Relaxed structures from a DFT study of an O vacancy near the interface of HfO2 on Ge(001)

They can include metastable forms and reference structures, such as a clean host or a free molecule. Learned potentials proposed many of the starting structures, and made any amorphous part.

A periodic cell (Ge88H4Hf37O85, charge +2), relaxed in r2SCAN:
214
Lattice="11.3521 0 0 0 11.3521 0 -0.0988 -0.4446 27.7928" pbc="T T T"
Ge 0.256 2.497 0.48
Ge 11.075 8.746 0.489
Ge 2.579 0.132 0.585
Ge 5.031 3.269 0.635
Ge 3.213 5.04 0.647
Ge 8.048 5.559 0.598
Ge 5.777 7.999 0.552
Ge 8.774 11.254 0.754
Ge 9.76 7.035 1.711
Ge 7.026 9.798 1.748
Ge 4.145 1.409 1.925
Ge 1.388 4.117 1.947
Ge 4.125 6.908 1.961
Ge 1.268 9.93 1.964
Ge 10.049 1.407 2.102
Ge 6.839 4.091 2.058
Ge 11.224 5.615 3.173
Ge 5.602 11.248 3.196
Ge 2.721 8.44 3.274
Ge 8.424 8.421 3.268
Ge 2.71 2.687 3.437
Ge 8.433 2.757 3.359
Ge 5.563 5.607 3.473
Ge 11.326 11.264 3.527
Ge 7.015 1.267 4.693
Ge 9.857 4.23 4.715
Ge 1.298 6.99 4.66
Ge 4.191 9.852 4.681
Ge 4.139 4.138 4.797
Ge 7.03 7.047 4.771
Ge 9.818 9.806 4.761
Ge 1.374 1.323 4.908
Ge 5.612 2.709 6.125
Ge 2.714 5.59 6.12
Ge 11.262 8.382 6.125
Ge 5.596 8.456 6.146
Ge 8.414 11.243 6.144
Ge 11.259 2.79 6.176
Ge 8.45 5.626 6.163
Ge 2.821 11.232 6.207
Ge 9.832 1.329 7.544
Ge 7.022 4.157 7.525
Ge 4.151 7.003 7.516
Ge 1.341 9.793 7.534
Ge 4.238 1.319 7.6
Ge 1.345 4.197 7.582
Ge 9.874 7.006 7.604
Ge 7.029 9.847 7.58
Ge 11.266 -0.124 8.918
Ge 5.582 5.581 8.917
Ge 5.646 -0.101 9.004
Ge 2.794 2.768 8.963
Ge 8.45 2.774 8.953
Ge 11.291 5.586 9.008
Ge 2.738 8.382 8.954
Ge 8.469 8.457 8.999
Ge 1.343 1.301 10.281
Ge 7.016 6.998 10.316
Ge 4.185 9.789 10.318
Ge 7.08 1.343 10.372
Ge 9.894 4.145 10.396
Ge 4.19 4.205 10.408
Ge 1.326 7.017 10.431
Ge 9.905 9.857 10.457
Ge 2.754 -0.128 11.65
Ge 5.658 2.757 11.75
Ge 8.479 5.648 11.723
Ge 5.573 8.368 11.736
Ge 8.526 0.004 11.838
Ge -0.034 2.651 11.762
Ge 2.714 5.59 11.839
Ge -0.035 8.428 11.923
Ge 4.151 1.304 13.013
Ge 6.997 9.902 13.036
Ge 7.22 4.078 13.104
Ge 1.242 4.168 13.199
Ge 4.144 6.993 13.24
Ge 9.872 6.974 13.315
Ge 1.459 9.896 13.252
Ge 9.968 1.328 13.377
Ge 5.861 5.652 14.274
Ge 5.472 -0.162 14.4
Ge 2.61 2.552 14.4
Ge 10.764 5.062 14.526
Ge 8.173 8.359 14.471
Ge 9.058 3.272 14.561
Ge 3.129 8.756 14.636
O 6.794 7.178 14.704
Ge 0.217 0.019 14.771
O 1.471 1.322 15.312
O 4.336 10.041 15.251
H 6.222 0.589 15.515
O 3.501 2.752 15.899
H 11.264 5.247 15.947
O 5.859 5.221 16.009
O 3.082 5.454 16.139
O 2.558 8.409 16.247
O 7.991 8.802 16.193
O 8.659 3.003 16.259
O 11.071 10.611 16.261
O 8.566 5.935 16.718
Hf 6.67 7.102 16.854
O 0.229 7.573 16.942
Hf 2.459 1.335 17.224
O 5.011 8.024 17.221
Hf 4.219 4.33 17.313
O 5.889 2.994 17.367
Hf 2.072 6.632 17.395
O 2.246 10.697 17.351
O 4.34 0.698 17.499
Hf 7.611 4.192 17.519
Hf 4.183 9.832 17.529
O 8.32 0.451 17.631
Hf 0.633 9.435 17.75
O 6.183 10.382 17.782
Hf 6.321 1.128 18.045
O 0.558 5.385 18.023
Hf 10.095 6.687 18.121
Hf 8.262 9.781 18.055
O 2.66 3.107 18.197
O 10.033 8.835 18.339
O 6.078 5.579 18.36
O 0.538 1.474 18.502
O 7.666 7.782 18.55
Hf 9.694 1.548 18.713
O 3.372 5.631 18.688
O 2.096 8.185 18.8
O 10.346 3.517 18.864
O 7.934 2.664 18.994
O 8.491 5.276 19.038
Hf 0.976 3.655 19.148
O 4.046 9.944 19.58
O 9.945 -0.175 19.749
O 1.014 10.24 19.675
O 5.813 0.861 19.936
Hf 6.942 6.503 19.952
O 7.617 10.14 19.976
O 4.605 3.565 20.124
O 10.492 6.606 20.058
Hf 9.168 4.054 20.517
O 1.566 4.92 20.638
Hf 0.471 0.566 20.696
Hf 3.563 5.234 20.675
O 6.014 8.164 20.668
Hf 2.428 9.045 20.651
Hf 5.711 10.225 20.739
O 9.986 1.993 20.858
O 1.257 2.445 20.869
O 3.336 7.206 21.232
Hf 5.145 2.189 21.374
O 8.107 5.691 21.386
Hf 8.953 10.313 21.443
O 5.508 5.738 21.481
O 10.604 4.499 21.831
O 8.018 3.224 22.036
Hf 10.82 6.745 22
O 0.874 8.346 22.017
O 9.471 8.453 22.035
O 1.912 10.927 21.956
O 4.142 9.508 22.065
O 10.718 -0.251 22.286
O 5.491 0.272 22.372
O 3.513 1.826 22.39
Hf 4.967 7.64 22.366
O 8.163 0.484 22.518
Hf 1.121 3.897 22.468
O 3.155 4.428 22.573
O 7.137 9.519 22.637
Hf 6.942 4.798 22.818
Hf 9.505 1.993 22.897
O 5.585 3.308 22.986
Hf 3.581 -0.06 23.288
O 0.852 5.829 23.332
O 0.202 2.164 23.365
O 6.692 6.909 23.435
Hf 0.594 9.83 23.383
O 9.487 6.397 23.567
Hf 8.362 8.175 23.833
Hf 6.745 -0.188 24.032
Hf 3.825 3.34 24.111
O 2.42 9.843 24.211
O 4.496 7.538 24.325
O 9.301 3.439 24.467
O 10.351 9.04 24.462
O 1.787 3.705 24.61
O 9.421 0.937 24.714
O 4.94 10.47 24.659
O 2.972 1.402 24.804
O 7.182 4.813 24.789
O 7.995 9.894 25.05
O 0.346 -0.163 25.068
O 6.857 1.569 25.064
O 4.599 4.863 25.131
Hf 1 1.758 25.191
Hf 9.2 5.409 25.285
Hf 1.426 5.755 25.348
Hf 5.922 6.378 25.39
O 8.062 7.097 25.626
Hf 3.558 8.892 25.593
O 2.094 7.566 25.719
Hf 9.82 10.572 25.676
Hf 8.459 2.273 25.923
O 10.985 5.709 26.066
O 10.908 2.372 26.625
O 5.123 7.901 26.709
O 2.369 4.927 26.928
H 5.423 2.419 27.028
O 8.538 4.131 27.018
H 0.289 7.923 26.97
O 8.594 0.492 27.09
O 3.218 10.061 27.169
O 1.448 0.963 27.546
O 6.577 6.086 27.642
O 9.893 9.702 27.643

A periodic cell (Ge88H4Hf37O85, charge +2), relaxed in r2SCAN:
214
Lattice="11.3521 0 0 0 11.3521 0 -0.0988 -0.4446 27.7928" pbc="T T T"
Ge 0.362 2.468 0.495
Ge 5.041 3.336 0.535
Ge 3.218 5.196 0.535
Ge 5.856 7.978 0.546
Ge 11.152 8.728 0.501
Ge 2.641 0.079 0.58
Ge 8.139 5.539 0.562
Ge 8.848 11.227 0.72
Ge 9.822 7.025 1.699
Ge 7.085 9.804 1.727
Ge 4.209 1.437 1.847
Ge 1.463 4.164 1.877
Ge 6.878 4.09 2.001
Ge 4.194 6.927 1.972
Ge 1.304 9.94 1.989
Ge 10.104 1.392 2.081
Ge 11.284 5.617 3.152
Ge 8.482 8.427 3.248
Ge 5.657 11.276 3.156
Ge 8.472 2.753 3.321
Ge 2.775 8.454 3.275
Ge 2.784 2.725 3.37
Ge 5.626 5.602 3.453
Ge 0.011 11.276 3.54
Ge 7.064 1.272 4.678
Ge 9.901 4.234 4.683
Ge 1.349 6.994 4.652
Ge 7.08 7.06 4.75
Ge 4.243 9.885 4.659
Ge 4.193 4.145 4.779
Ge 9.858 9.81 4.762
Ge 1.435 1.366 4.862
Ge 5.659 2.717 6.11
Ge 2.764 5.595 6.111
Ge 8.499 5.638 6.141
Ge 11.31 8.391 6.118
Ge 5.642 8.477 6.126
Ge 8.452 11.248 6.143
Ge 2.865 -0.085 6.18
Ge 11.309 2.805 6.151
Ge 9.881 1.346 7.524
Ge 7.063 4.175 7.504
Ge 4.192 7.027 7.501
Ge 1.385 9.822 7.516
Ge 4.28 1.337 7.592
Ge 1.387 4.207 7.577
Ge 9.911 7.023 7.594
Ge 7.06 9.86 7.586
Ge 11.302 -0.108 8.911
Ge 8.492 2.792 8.928
Ge 5.623 5.602 8.903
Ge 2.78 8.413 8.943
Ge 5.674 -0.081 9.011
Ge 2.837 2.778 8.966
Ge -0.025 5.603 8.993
Ge 8.5 8.466 9.003
Ge 1.382 1.307 10.284
Ge 7.038 7.012 10.328
Ge 4.21 9.817 10.337
Ge 7.127 1.367 10.359
Ge 4.238 4.231 10.403
Ge 9.915 4.175 10.378
Ge 1.355 7.042 10.409
Ge 9.931 9.879 10.457
Ge 2.762 -0.125 11.693
Ge -0.013 2.685 11.724
Ge 5.723 2.788 11.746
Ge 8.504 5.662 11.741
Ge 8.544 0.023 11.846
Ge 2.748 5.624 11.818
Ge 5.607 8.398 11.752
Ge -0.019 8.434 11.912
Ge 4.215 1.332 12.984
Ge 7.021 9.926 13.075
Ge 7.254 4.111 13.161
Ge 1.264 4.198 13.151
Ge 4.153 7.032 13.244
Ge 10.017 1.359 13.346
Ge 9.875 7.013 13.328
Ge 1.457 9.855 13.287
Ge 2.66 2.595 14.31
Ge 5.88 5.719 14.28
Ge 5.457 -0.154 14.415
Ge 10.833 5.124 14.518
Ge 9.156 3.31 14.562
Ge 8.203 8.412 14.556
O 6.786 7.258 14.737
Ge 3.133 8.752 14.71
Ge 0.221 0.024 14.759
O 1.625 1.228 15.127
O 4.293 10.081 15.257
H 6.233 0.562 15.524
O 3.413 2.925 15.859
H -0.048 5.338 15.947
O 5.774 5.299 16.01
O 8.84 2.98 16.321
O 2.904 5.637 16.261
O 2.565 8.509 16.348
O 8.039 8.824 16.296
O 10.945 10.842 16.305
O 8.464 5.917 16.679
Hf 6.616 7.18 16.885
Hf 2.374 1.458 17.106
O 0.008 7.852 17.134
O 5.02 8.18 17.227
O 7.99 0.445 17.273
O 4.325 0.629 17.329
O 5.774 3.063 17.342
Hf 7.5 4.222 17.424
Hf 4.085 4.488 17.359
Hf 1.842 6.829 17.5
O 0.43 1.975 17.6
Hf 4.011 9.912 17.61
O 2.058 10.859 17.607
Hf 9.716 1.633 17.884
Hf 6.214 1.182 17.999
O 0.334 5.472 18.011
Hf 0.293 9.764 18.09
O 2.687 3.136 18.224
Hf 9.878 6.793 18.219
Hf 8.219 9.919 18.185
O 5.956 5.623 18.346
O 6.103 10.329 18.31
O 7.73 7.692 18.566
O 9.93 -0.173 18.756
O 7.915 2.56 18.805
O 3.164 5.756 18.771
O 1.822 8.378 18.932
O 9.903 8.808 18.86
Hf 0.877 3.718 19.012
O 8.385 5.142 18.989
O 10.287 3.216 19.072
O 3.897 9.988 19.624
O 5.709 0.977 19.905
Hf 6.866 6.421 19.956
O 4.511 3.696 20.131
O 10.279 6.388 20.13
O 0.675 10.445 20.091
O 7.808 10.286 20.172
Hf 8.889 3.77 20.434
O 6.021 8.157 20.523
O 1.158 2.514 20.647
Hf 5.771 10.247 20.567
O 1.365 4.986 20.662
Hf 3.414 5.315 20.746
Hf 2.429 9.021 20.792
O 10.203 1.137 21.077
Hf 9.615 10.455 21.102
Hf 4.816 2.145 21.266
O 7.924 5.37 21.343
O 3.358 7.271 21.33
Hf 0.9 0.669 21.417
O 5.41 5.747 21.505
O 3.137 1.329 21.836
O 10.31 3.765 21.858
Hf 10.73 6.866 21.948
O 7.821 2.887 21.995
O 9.435 8.524 21.982
O 4.263 9.548 22.032
O 0.882 8.197 22.078
O 2.046 10.509 22.241
O 5.57 0.358 22.347
Hf 0.928 3.864 22.389
Hf 5.176 7.731 22.397
O 3.003 4.237 22.524
O 8.428 0.088 22.572
O 11.001 10.707 22.65
Hf 6.757 4.564 22.797
O 6.759 9.197 22.823
Hf 9.48 1.856 22.871
O 5.295 3.126 22.999
O 0.434 1.897 23.184
Hf 3.696 -0.128 23.278
O 0.596 5.692 23.252
O 9.406 6.36 23.424
O 6.719 6.7 23.398
Hf 8.336 8.174 23.745
Hf 0.827 9.417 23.761
Hf 6.823 -0.266 23.889
Hf 3.655 3.436 24.232
O 4.561 7.507 24.336
O 9.47 3.423 24.439
O 2.585 10.095 24.499
O 2.955 1.482 24.632
O 10.371 8.813 24.594
O 1.627 3.742 24.7
O 7.18 4.657 24.737
O 5.038 10.432 24.727
O 9.879 0.994 24.771
O 7.26 1.493 24.839
O 8.067 9.873 24.972
Hf 9.183 5.379 25.147
O 1.874 7.782 25.094
Hf 0.893 1.57 25.162
O 4.58 4.851 25.191
Hf 1.299 5.839 25.247
O 0.477 -0.399 25.337
Hf 5.991 6.336 25.364
O 8.021 7.041 25.551
Hf 3.696 8.904 25.574
Hf 9.869 10.46 25.647
Hf 8.7 2.256 25.915
O 10.908 5.795 26.026
O 10.977 2.37 26.664
O 5.181 7.835 26.706
H 5.474 2.472 26.941
O 2.393 5.439 26.905
O 8.679 0.432 27.037
O 8.607 4.127 26.965
H 0.418 7.912 27.008
O 3.284 9.849 27.296
O 1.554 0.952 27.527
O 6.657 6.066 27.643
O 9.935 9.631 27.628

A periodic cell (Ge88H4Hf37O85, charge +1, net moment 1 μB), relaxed in r2SCAN:
214
Lattice="11.3521 0 0 0 11.3521 0 -0.0988 -0.4446 27.7928" pbc="T T T"
Ge 0.226 2.47 0.476
Ge 11.039 8.718 0.486
Ge 2.543 0.11 0.582
Ge 4.984 3.234 0.608
Ge 3.184 5.007 0.64
Ge 8.02 5.526 0.594
Ge 5.748 7.966 0.563
Ge 8.745 11.229 0.738
Ge 9.727 7.005 1.71
Ge 7 9.771 1.748
Ge 4.114 1.383 1.921
Ge 1.36 4.089 1.944
Ge 6.795 4.051 2.039
Ge 4.095 6.865 1.964
Ge 1.231 9.902 1.957
Ge 10.021 1.373 2.096
Ge 11.202 5.595 3.17
Ge 5.579 11.225 3.194
Ge 8.405 2.734 3.34
Ge 2.698 8.417 3.256
Ge 8.403 8.399 3.268
Ge 2.689 2.667 3.437
Ge 5.543 5.577 3.467
Ge 11.303 11.24 3.526
Ge 6.995 1.244 4.692
Ge 9.829 4.202 4.701
Ge 1.278 6.969 4.657
Ge 4.163 9.822 4.67
Ge 4.12 4.116 4.801
Ge 7.008 7.021 4.767
Ge 9.797 9.782 4.765
Ge 1.352 1.299 4.907
Ge 5.601 2.691 6.125
Ge 2.7 5.577 6.12
Ge 5.58 8.442 6.137
Ge 11.253 8.367 6.125
Ge 8.401 11.229 6.144
Ge 11.243 2.776 6.169
Ge 8.44 5.608 6.156
Ge 2.812 11.215 6.198
Ge 9.825 1.313 7.546
Ge 7.013 4.144 7.526
Ge 4.142 6.99 7.517
Ge 1.332 9.783 7.534
Ge 4.226 1.299 7.598
Ge 1.33 4.179 7.582
Ge 9.864 6.987 7.602
Ge 7.012 9.828 7.578
Ge 11.27 -0.126 8.921
Ge 5.583 5.577 8.919
Ge 5.644 -0.107 9.002
Ge 2.8 2.767 8.957
Ge 8.451 2.767 8.953
Ge 11.29 5.579 9.008
Ge 2.735 8.378 8.954
Ge 8.472 8.453 8.991
Ge 1.35 1.301 10.286
Ge 7.021 6.994 10.319
Ge 4.182 9.788 10.322
Ge 7.078 1.337 10.373
Ge 9.897 4.137 10.401
Ge 4.192 4.199 10.412
Ge 1.325 7.013 10.433
Ge 9.906 9.85 10.458
Ge 2.764 -0.12 11.664
Ge 8.492 5.649 11.728
Ge 5.583 8.376 11.734
Ge 8.542 0.014 11.832
Ge -0.02 2.656 11.769
Ge 5.677 2.765 11.752
Ge 2.729 5.603 11.835
Ge -0.017 8.443 11.922
Ge 4.171 1.315 13.022
Ge 7.004 9.919 13.03
Ge 7.244 4.071 13.123
Ge 1.264 4.18 13.197
Ge 4.155 7.002 13.245
Ge 9.891 6.982 13.311
Ge 1.475 9.9 13.273
Ge 9.981 1.331 13.387
Ge 5.882 5.66 14.265
Ge 5.503 -0.137 14.408
Ge 2.644 2.581 14.407
Ge 10.795 5.081 14.527
Ge 8.194 8.379 14.454
Ge 9.098 3.282 14.579
Ge 3.167 8.778 14.648
O 6.816 7.189 14.701
Ge 0.245 0.046 14.783
O 1.499 1.355 15.327
O 4.372 10.068 15.276
H 6.255 0.608 15.528
O 3.524 2.786 15.918
H -0.053 5.284 15.946
O 5.879 5.235 16.009
O 3.105 5.484 16.174
O 7.995 8.816 16.188
O 8.723 3.001 16.292
O 2.6 8.432 16.268
O 11.09 10.661 16.288
O 8.578 5.94 16.707
Hf 6.692 7.109 16.84
O 0.246 7.613 16.965
Hf 2.484 1.366 17.23
O 5.05 8.043 17.242
Hf 4.243 4.363 17.341
O 5.915 3.013 17.377
Hf 2.085 6.662 17.419
O 2.264 10.726 17.351
O 4.363 0.718 17.509
Hf 7.642 4.206 17.506
Hf 4.19 9.844 17.53
O 8.337 0.459 17.627
Hf 0.653 9.475 17.764
O 6.193 10.396 17.808
Hf 6.339 1.146 18.047
O 0.563 5.42 18.043
Hf 8.254 9.79 18.028
Hf 10.084 6.742 18.125
O 2.688 3.133 18.219
O 10.043 8.889 18.337
O 6.096 5.587 18.361
O 0.575 1.494 18.505
O 7.738 7.762 18.536
Hf 9.734 1.561 18.675
O 3.381 5.658 18.722
O 2.131 8.214 18.814
O 10.379 3.516 18.882
O 7.969 2.667 18.991
O 8.524 5.271 19.033
Hf 1.005 3.709 19.157
O 4.049 9.99 19.581
O 10.003 -0.161 19.717
O 1.045 10.264 19.686
O 5.836 0.891 19.943
Hf 6.961 6.507 19.942
O 7.64 10.145 19.978
O 10.493 6.697 20.052
O 4.628 3.62 20.155
Hf 9.15 4.015 20.509
O 6.001 8.177 20.565
Hf 0.511 0.6 20.69
O 1.575 4.97 20.656
Hf 3.58 5.3 20.72
Hf 2.462 9.059 20.672
Hf 5.721 10.247 20.724
O 9.992 1.974 20.859
O 1.27 2.483 20.873
O 3.394 7.26 21.281
Hf 5.147 2.215 21.377
O 8.111 5.655 21.378
Hf 9.049 10.318 21.357
O 5.538 5.781 21.504
O 10.601 4.524 21.786
O 7.996 3.168 22.028
Hf 10.802 6.752 21.996
O 0.852 8.36 22.009
O 9.404 8.464 22.031
O 1.918 10.948 21.965
O 4.142 9.557 22.051
O 10.748 -0.23 22.274
O 5.5 0.3 22.379
O 3.512 1.839 22.385
Hf 5.099 7.73 22.387
O 8.174 0.349 22.504
Hf 1.107 3.919 22.468
O 3.143 4.443 22.587
O 6.873 9.363 22.708
Hf 6.949 4.781 22.826
Hf 9.489 1.94 22.89
O 5.567 3.325 23.001
Hf 3.58 -0.047 23.281
O 0.827 5.837 23.331
O 0.176 2.177 23.358
Hf 0.603 9.834 23.386
O 6.714 6.846 23.461
O 9.469 6.39 23.561
Hf 8.327 8.161 23.839
Hf 6.71 -0.224 24.028
Hf 3.805 3.343 24.116
O 2.423 9.844 24.203
O 4.531 7.555 24.324
O 9.28 3.419 24.441
O 10.353 9.032 24.443
O 1.763 3.71 24.605
O 9.409 0.916 24.701
O 4.911 10.49 24.683
O 2.952 1.414 24.8
O 7.164 4.781 24.808
O 6.847 1.546 25.035
O 7.996 9.88 25.02
O 0.337 -0.163 25.061
Hf 0.978 1.762 25.187
O 4.568 4.857 25.157
Hf 9.183 5.394 25.282
Hf 1.409 5.754 25.348
Hf 5.903 6.352 25.408
O 8.061 7.085 25.633
Hf 3.555 8.886 25.591
O 2.088 7.563 25.691
Hf 9.818 10.553 25.667
Hf 8.441 2.258 25.908
O 10.965 5.697 26.059
O 10.881 2.358 26.615
O 5.098 7.881 26.719
O 2.331 4.931 26.93
H 5.372 2.388 26.999
O 8.529 4.105 27.01
H 0.254 7.894 26.968
O 8.573 0.47 27.069
O 3.192 10.045 27.164
O 1.42 0.943 27.528
O 6.555 6.061 27.628
O 9.863 9.675 27.621

A periodic cell (Ge88H4Hf37O85, charge +2), relaxed in HSE06:
214
Lattice="11.3521 0 0 0 11.3521 0 -0.0988 -0.4446 27.7928" pbc="T T T"
Ge 0.36 2.452 0.501
Ge 3.201 5.194 0.541
Ge 11.138 8.723 0.517
Ge 2.636 0.068 0.594
Ge 5.021 3.339 0.551
Ge 8.128 5.54 0.568
Ge 5.849 7.977 0.551
Ge 8.851 11.214 0.73
Ge 9.811 7.017 1.712
Ge 7.08 9.799 1.736
Ge 4.2 1.432 1.858
Ge 1.454 4.154 1.884
Ge 6.869 4.088 2.008
Ge 4.188 6.922 1.977
Ge 1.298 9.932 2.001
Ge 10.103 1.384 2.093
Ge 11.278 5.609 3.157
Ge 5.654 11.274 3.161
Ge 8.467 2.75 3.324
Ge 2.772 8.447 3.282
Ge 8.474 8.421 3.257
Ge 2.778 2.72 3.378
Ge 5.62 5.599 3.459
Ge 0.01 11.271 3.552
Ge 7.062 1.267 4.68
Ge 9.896 4.229 4.687
Ge 1.345 6.986 4.654
Ge 4.24 9.88 4.662
Ge 4.189 4.14 4.783
Ge 7.074 7.056 4.757
Ge 9.854 9.803 4.767
Ge 1.433 1.362 4.872
Ge 5.657 2.711 6.11
Ge 2.76 5.59 6.113
Ge 8.497 5.634 6.144
Ge 11.308 8.383 6.119
Ge 5.638 8.475 6.13
Ge 8.449 11.244 6.145
Ge 2.866 -0.09 6.184
Ge 11.304 2.803 6.155
Ge 9.879 1.341 7.524
Ge 7.061 4.169 7.503
Ge 4.189 7.022 7.5
Ge 1.384 9.816 7.513
Ge 4.281 1.333 7.594
Ge 1.385 4.201 7.579
Ge 9.911 7.017 7.596
Ge 7.059 9.855 7.587
Ge 11.301 -0.114 8.907
Ge 8.491 2.788 8.927
Ge 5.622 5.596 8.898
Ge 2.779 8.409 8.941
Ge 5.675 -0.085 9.012
Ge 2.837 2.773 8.966
Ge -0.025 5.599 8.994
Ge 8.501 8.461 9.002
Ge 1.381 1.3 10.28
Ge 7.039 7.003 10.32
Ge 4.211 9.81 10.332
Ge 7.129 1.363 10.359
Ge 4.238 4.226 10.4
Ge 9.914 4.17 10.376
Ge 1.357 7.039 10.409
Ge 9.934 9.875 10.453
Ge 2.763 -0.132 11.686
Ge -0.013 2.679 11.717
Ge 5.724 2.786 11.742
Ge 8.506 5.658 11.735
Ge 5.611 8.39 11.742
Ge 8.55 0.019 11.841
Ge 2.753 5.62 11.814
Ge -0.016 8.432 11.909
Ge 4.215 1.328 12.975
Ge 1.265 4.193 13.14
Ge 7.025 9.918 13.06
Ge 7.257 4.106 13.154
Ge 4.162 7.026 13.237
Ge 10.022 1.353 13.34
Ge 9.874 7.013 13.318
Ge 1.462 9.85 13.283
Ge 2.655 2.587 14.303
Ge 5.891 5.719 14.28
Ge 5.461 -0.163 14.397
Ge 10.829 5.117 14.502
Ge 8.204 8.408 14.546
Ge 9.154 3.301 14.558
O 6.803 7.247 14.728
Ge 3.142 8.742 14.701
Ge 0.23 0.022 14.752
O 1.617 1.235 15.116
O 4.298 10.073 15.23
H 6.247 0.547 15.501
O 3.406 2.915 15.849
H -0.047 5.334 15.929
O 5.783 5.3 16.004
O 8.841 2.98 16.314
O 2.905 5.62 16.256
O 2.596 8.485 16.337
O 8.048 8.825 16.278
O 10.96 10.833 16.288
O 8.475 5.918 16.681
Hf 6.636 7.181 16.877
Hf 2.381 1.451 17.093
O 0.039 7.829 17.111
O 5.051 8.193 17.204
O 7.997 0.451 17.283
O 4.338 0.635 17.317
O 5.785 3.066 17.34
Hf 4.086 4.479 17.346
Hf 7.507 4.227 17.426
Hf 1.851 6.821 17.493
O 0.44 1.97 17.604
Hf 4.034 9.914 17.581
O 2.082 10.843 17.55
Hf 9.722 1.628 17.888
Hf 6.218 1.185 18.005
O 0.343 5.46 18.012
Hf 0.313 9.761 18.08
O 2.696 3.126 18.219
Hf 9.904 6.784 18.203
Hf 8.241 9.918 18.181
O 5.983 5.63 18.34
O 6.106 10.344 18.304
O 7.734 7.702 18.56
O 9.945 -0.176 18.752
O 7.92 2.568 18.806
O 3.185 5.747 18.761
O 9.915 8.8 18.782
O 1.814 8.362 18.929
Hf 0.886 3.702 19.005
O 8.401 5.147 18.989
O 10.292 3.206 19.076
O 3.902 9.967 19.596
O 5.699 0.98 19.909
Hf 6.882 6.436 19.949
O 0.785 10.48 20.04
O 10.29 6.424 20.133
O 4.516 3.697 20.152
O 7.794 10.288 20.159
Hf 8.891 3.773 20.427
O 6.038 8.168 20.538
Hf 5.755 10.251 20.54
O 1.385 4.967 20.647
O 1.151 2.506 20.651
Hf 3.425 5.324 20.741
Hf 2.426 9.035 20.775
O 10.193 1.135 21.095
Hf 9.522 10.505 21.201
Hf 4.812 2.144 21.278
O 7.929 5.377 21.335
O 3.365 7.28 21.328
Hf 0.891 0.655 21.405
O 5.42 5.764 21.495
O 3.133 1.332 21.853
O 10.308 3.759 21.865
O 7.828 2.909 21.997
Hf 10.717 6.891 21.955
O 9.417 8.543 22.007
O 4.264 9.565 22.012
O 0.876 8.208 22.077
O 2.04 10.507 22.25
O 5.561 0.369 22.369
Hf 0.94 3.868 22.374
Hf 5.173 7.745 22.395
O 3.004 4.254 22.527
O 8.402 0.133 22.601
O 11.007 10.706 22.636
Hf 6.757 4.586 22.788
Hf 9.496 1.91 22.887
O 6.755 9.209 22.86
O 5.297 3.144 22.996
O 0.421 1.913 23.192
O 0.587 5.693 23.24
Hf 3.688 -0.13 23.278
O 9.399 6.375 23.438
O 6.709 6.709 23.398
Hf 8.327 8.181 23.77
Hf 0.827 9.422 23.762
Hf 6.795 -0.26 23.929
Hf 3.66 3.447 24.229
O 4.564 7.524 24.34
O 9.444 3.425 24.455
O 2.581 10.093 24.506
O 2.954 1.496 24.639
O 10.37 8.834 24.601
O 1.631 3.748 24.691
O 7.171 4.676 24.73
O 5.02 10.44 24.741
O 9.842 1.001 24.771
O 7.212 1.489 24.911
O 8.069 9.889 24.986
O 1.871 7.779 25.103
Hf 0.906 1.589 25.157
O 4.574 4.861 25.188
Hf 9.168 5.382 25.155
Hf 1.292 5.837 25.244
O 0.466 -0.374 25.312
Hf 5.981 6.343 25.363
O 8.007 7.046 25.557
Hf 3.683 8.901 25.586
Hf 9.87 10.475 25.656
Hf 8.681 2.246 25.934
O 10.901 5.793 26.015
O 10.987 2.36 26.672
O 5.172 7.831 26.716
O 2.377 5.419 26.905
H 5.447 2.471 26.956
O 8.595 4.133 26.971
H 0.405 7.893 27.029
O 8.69 0.429 27.058
O 3.274 9.845 27.307
O 1.543 0.93 27.553
O 9.934 9.627 27.639
O 6.66 6.078 27.659
